Crystal & Case & Functional & Remark & Ionization potential (IP) at the face nearest the dopants [eV] & Ionization energy at the surface far from the dopants [eV] & Electron affinity (E$_{vac}$ − E$_{C}$), near-dopant face [eV] & Electron affinity of the far surface [eV] & Theoretical energy band gap (counting any surface states) [eV] \\
\hline
a free-standing (100) film of 6 cation layers cut from polar orthorhombic (Pca21) HfO2 & polar axis c, 1×2 cell, bare, doped with 1 Zr for Hf per 51 Å² cell, dopants in the second cation layer & one-shot HSE06 on r²SCAN+rVV10 orbitals and geometries & not checked against measurements; the k-mesh can miss a band edge & 8.41 & 8.44 & 2.89 & 2.93 & 5.52 \\